Simulation summary

NaLi₃(NH₂)₄ (space group I4̄); GW (G₀W₀@r²SCAN); computed energy band gap 5.93 eV
CuGeO3 (space group Pbam); r²SCAN+U; average Bader volume per Cu atom 10.8 Å³; average Bader volume per Ge atom 7.7 Å³; average Bader volume per O atom 13.9 Å³
CsLiScBr₅ (space group C2/c); r²SCAN+rVV10; effective hole mass parallel to b 4.9 m0; hole band mass in a direction inclined at 2° to [100] 5.0 m0; m_h* (2° from c*) 13 m0
MnSO₃·3H₂O (space group P2₁2₁2₁); r²SCAN+U+rVV10; 3d orbital population per Mn atom (occupied states) 5.2; normalized first moment of the occupied Mn 3d projected density of states about the VBM -1.99 eV; 1s orbital population per H atom (occupied states) 0.4; normalized first moment of the occupied H 1s projected density of states about the VBM -8.14 eV; 3p orbital population per S atom (occupied states) 2.1; normalized first moment of the occupied S 3p projected density of states about the VBM -5.55 eV